First-principles data

When weberite-type Dy₃TaO₇ in C222₁ is calculated with r2SCAN0 (remark: 4f moments left out), the net magnetization is 0.00 μ_B/atom.